Computed values

- Ge3Si7 (Imm2, #44), neutral germanium on the silicon site (site 4 of 4), cell size N_atoms = 30: DFT-PBEsol mean outward NN displacement Δr around the defect 0.040 Å, max. displacement of host atoms 0.041 Å
- WMoO6 (P4/n, #85), neutral molybdenum on the tungsten site, cell size N_atoms = 32: DFT-r2SCAN mean outward NN displacement Δr around the defect -0.008 Å, max. displacement of host atoms 0.017 Å
- Ag9InGaBi (P3, #143), neutral silver-site vacancy (next to 8 Ag, 1 Bi, 1 Ga and 2 In), cell size N_atoms = 36: DFT-PBE mean outward NN displacement Δr around the defect -0.043 Å, max. displacement of host atoms 0.187 Å
- Ge3Si13 (Cm, #8), neutral germanium-site vacancy (site 1 of 3), cell size N_atoms = 32: DFT-PBE mean outward NN displacement Δr around the defect -0.288 Å, max. displacement of host atoms 0.412 Å